Simulation summary

According to r2SCAN+rVV10, NaSnP in P2_1/c has a formation energy per atom of -0.30 eV per atom.

According to r²SCAN, α-CaSiN2 has a formation energy per atom of -1.43 eV per atom.

At the HSE level, MgNi7Ti4O16 in R-3m shows a formation energy per atom of -2.33 eV per atom.

At the r²SCAN level, K3Cu2Au12 in Cmmm shows a formation energy per atom of -0.18 eV per atom.